[DFT-LDA] VAu3Te4 [#215]: volume = 28.1 Å³/atom